With r²SCAN, we obtain for a neutral Nb vacancy defect (VNb) in NbTiGe4 (F222, No. 22) (calculated in a cell of 36 atoms) an avg. 1NN radial relaxation around the defect (+ outward, − inward) of -0.068 Å and a greatest distance moved by any host atom of 0.184 Å.
Calculations on a neutral P vacancy in Y2PCl3 (P4/mmm) (24-atom cell) with PBEsol yield an avg. 1NN radial relaxation around the defect (+ outward, − inward) of 0.181 Å and a greatest distance moved by any host atom of 0.181 Å.
With PBE+D3(BJ), we obtain for a neutral S vacancy defect (VS) (next to 2 Ta and 1 W) in ReWTa2S8 (Pmm2, No. 25) (calculated in a cell of 24 atoms) an avg. 1NN radial relaxation around the defect (+ outward, − inward) of -0.081 Å and a greatest distance moved by any host atom of 0.112 Å.
Calculations on neutral antisite Se on the Na sublattice (SeNa) in NaSbSSe (R3m, No. 160) (calculated in a cell of 28 atoms) with PBE yield an avg. 1NN radial relaxation around the defect (+ outward, − inward) of 0.075 Å and a greatest distance moved by any host atom of 0.361 Å.
With PBE, we obtain for a neutral Mg vacancy defect (VMg) (site 2 of 2) in Zn3CdMg2S6 (P3m1, No. 156) (calculated in a cell of 36 atoms) an avg. 1NN radial relaxation around the defect (+ outward, − inward) of -0.035 Å and a greatest distance moved by any host atom of 0.080 Å.
Calculations on neutral antisite Fe on the Mn sublattice (FeMn) in AlFe2Mn (I4/mmm, No. 139) (calculated in a cell of 32 atoms) with PBEsol yield an avg. 1NN radial relaxation around the defect (+ outward, − inward) of -0.001 Å and a greatest distance moved by any host atom of 0.011 Å.
With PBE, we obtain for a neutral Al vacancy defect (VAl) (site 2 of 3) in ordered Ga0.5Al1.5O3 (Cm, No. 8) (calculated in a cell of 30 atoms) an avg. 1NN radial relaxation around the defect (+ outward, − inward) of 0.203 Å and a greatest distance moved by any host atom of 0.368 Å.
Calculations on a neutral Ge vacancy defect (VGe) in Ti5Ge3 (P63/mcm, No. 193) (calculated in a cell of 32 atoms) with PBEsol yield an avg. 1NN radial relaxation around the defect (+ outward, − inward) of -0.020 Å and a greatest distance moved by any host atom of 0.166 Å.
Calculations on a neutral S vacancy defect (VS) in ordered SnS0.5Se0.5 (R-3m, No. 166) (calculated in a cell of 32 atoms) with PBEsol yield an avg. 1NN radial relaxation around the defect (+ outward, − inward) of -0.090 Å and a greatest distance moved by any host atom of 0.248 Å.
With PBEsol, we obtain for a neutral Ag vacancy defect (VAg) (site 2 of 3) in Ag5Au (P-3m1, No. 164) (calculated in a cell of 24 atoms) an avg. 1NN radial relaxation around the defect (+ outward, − inward) of -0.014 Å and a greatest distance moved by any host atom of 0.031 Å.
With PBE, we obtain for a neutral Hf vacancy defect (VHf) in TiHfN (Pmn21, No. 31) (calculated in a cell of 24 atoms) an avg. 1NN radial relaxation around the defect (+ outward, − inward) of 0.041 Å and a greatest distance moved by any host atom of 0.134 Å.
With PBE, we obtain for a neutral Hf vacancy defect (VHf) (site 1 of 2) in TiHf2N3 (P-3m1, No. 164) (calculated in a cell of 48 atoms) an avg. 1NN radial relaxation around the defect (+ outward, − inward) of 0.080 Å and a greatest distance moved by any host atom of 0.111 Å.
With LDA, we obtain for a neutral Hf vacancy defect (VHf) (site 3 of 3) in Nb2TaHf3N6 (P3m1, No. 156) (calculated in a cell of 48 atoms) an avg. 1NN radial relaxation around the defect (+ outward, − inward) of 0.056 Å and a greatest distance moved by any host atom of 0.062 Å.
Calculations on a neutral N vacancy defect (VN) in magnesium germanium nitride (R-3m, No. 166) (calculated in a cell of 28 atoms) with PBEsol yield an avg. 1NN radial relaxation around the defect (+ outward, − inward) of 0.022 Å and a greatest distance moved by any host atom of 0.053 Å.
With PBE, we obtain for a neutral Li vacancy (site 2 of 2) in Li2TaNbO6 (R3) (40-atom cell) an avg. 1NN radial relaxation around the defect (+ outward, − inward) of 0.115 Å and a greatest distance moved by any host atom of 0.159 Å.
Calculations on neutral antisite Se on the Te sublattice (SeTe) in PtSeTe (P-3m1, No. 164) (calculated in a cell of 24 atoms) with PBE yield an avg. 1NN radial relaxation around the defect (+ outward, − inward) of -0.030 Å and a greatest distance moved by any host atom of 0.095 Å.
With PBEsol, we obtain for a neutral Hf vacancy defect (VHf) in TiZrHfN3 (P3m1, No. 156) (calculated in a cell of 24 atoms) an avg. 1NN radial relaxation around the defect (+ outward, − inward) of 0.088 Å and a greatest distance moved by any host atom of 0.116 Å.
With PBEsol, we obtain for neutral antisite Al on the P sublattice (AlP) in ordered Al0.25Ga0.75P (P-43m, No. 215) (calculated in a cell of 32 atoms) an avg. 1NN radial relaxation around the defect (+ outward, − inward) of 0.113 Å and a greatest distance moved by any host atom of 0.161 Å.
Calculations on a neutral Se vacancy defect (VSe) in sphalerite-type cadmium(II) selenide (calculated in a cell of 32 atoms) with PBE yield an avg. 1NN radial relaxation around the defect (+ outward, − inward) of -0.126 Å and a greatest distance moved by any host atom of 0.762 Å.
Calculations on a neutral Pb vacancy defect (VPb) (site 2 of 3) in Sn2Pb3S4Se (Cm, No. 8) (calculated in a cell of 30 atoms) with PBE yield an avg. 1NN radial relaxation around the defect (+ outward, − inward) of 0.171 Å and a greatest distance moved by any host atom of 0.287 Å.
With PBE, we obtain for neutral antisite Co on the Al sublattice (CoAl) in cobalt monoaluminide (P213, No. 198) (calculated in a cell of 32 atoms) an avg. 1NN radial relaxation around the defect (+ outward, − inward) of -0.031 Å and a greatest distance moved by any host atom of 0.079 Å.
Calculations on a neutral Sb vacancy defect (VSb) in SnSb2S2Te2 (R-3m, No. 166) (calculated in a cell of 28 atoms) with r²SCAN yield an avg. 1NN radial relaxation around the defect (+ outward, − inward) of -0.265 Å and a greatest distance moved by any host atom of 0.505 Å.
Calculations on a neutral S vacancy defect (VS) (site 3 of 7) in Sn3HfS7Se (P3m1, No. 156) (calculated in a cell of 36 atoms) with PBE+D3(BJ) yield an avg. 1NN radial relaxation around the defect (+ outward, − inward) of 0.050 Å and a greatest distance moved by any host atom of 0.660 Å.
With PBE, we obtain for a neutral Si vacancy defect (VSi) (site 1 of 3) in Ge4Si3C (P3m1, No. 156) (calculated in a cell of 32 atoms) an avg. 1NN radial relaxation around the defect (+ outward, − inward) of -0.078 Å and a greatest distance moved by any host atom of 0.378 Å.